Calculated properties

Q: What does r2SCAN give for D03-ordered triiron aluminide (+1.5% strain applied along the [110] axis) (remark: doubtful: the cells may differ in a second way, such as a distortion that only some of them made, so their differences needn't come from the stated change)?
A: The density of electronic states g(E) within roughly 0.2 eV on either side of the Fermi level is 0.563 states/eV per atom, the ⟨v_F⟩ is 4.341 10⁵ m/s, the DOS spin polarization near E_F is -39.37 %, the largest local spin magnetic moment μ_spin is 2.639 Bohr magnetons, the orbital contribution to the magnetic moment of the most magnetic element is 0.056 Bohr magnetons and the energy relative to the unstrained structure is -12.56 meV atom⁻¹.
When unstrained Fe3Al (ordered bcc, Fm-3m) is measured, the ordered moment is 2.14 μB (for Fe, Fe site with eight Fe neighbours).

Task: estimate the MS2 result for FeB4 (Pnnm) (+2% uniaxial strain along [010]).
Answer: density of electronic states g(E) within roughly 0.2 eV on either side of the Fermi level 0.287 states/eV per atom

Task: estimate the LDA result for monoclinic Al₄CoCu₂ (C2/m) (biaxial ε_∥ = +1%, (001) plane).
Answer: density of electronic states g(E) within roughly 0.2 eV on either side of the Fermi level 0.518 states/eV per atom

Task: estimate the SG4 result for monoclinic CuIn₆Ni₂Pd (Pm).
Answer: density of electronic states g(E) within roughly 0.2 eV on either side of the Fermi level 0.263 states/eV per atom

Task: estimate the PBEsol result for Zr3CrIn2C2 (P3m1).
Answer: density of electronic states g(E) within roughly 0.2 eV on either side of the Fermi level 0.398 states/eV per atom, DOS spin polarization near E_F 21.73 %, VRH shear modulus G 84.44 GPa, E_Hill 207.2 GPa, stiffness matrix element C11 248.8 GPa and stiffness matrix element C12 74.74 GPa

Task: estimate the SOGGA result for tetragonal AsCu₃Te₄ (I4̄2m) (constrained to the Cu₃SbTe₄ lattice).
Answer: density of electronic states g(E) within roughly 0.2 eV on either side of the Fermi level 0.417 states/eV per atom

Q: What does r2SCAN give for hexagonal CaLa₂Zn₆ (P6/mmm) (+0.75% strain applied along the [0001] axis)?
A: The density of electronic states g(E) within roughly 0.2 eV on either side of the Fermi level is 0.709 states/eV per atom, the energy relative to the unstrained structure is 0.149 meV atom⁻¹ and the uniaxial normal stress (compression negative) is 0.338 GPa.

Task: estimate the r2SCAN result for orthorhombic O₅PdRaSr₂ (Immm) (-1.6% strain applied along the [010] axis).
Answer: density of electronic states g(E) within roughly 0.2 eV on either side of the Fermi level 0.233 states/eV per atom, energy relative to the unstrained structure 2.246 meV atom⁻¹ and uniaxial normal stress (compression negative) -2.751 GPa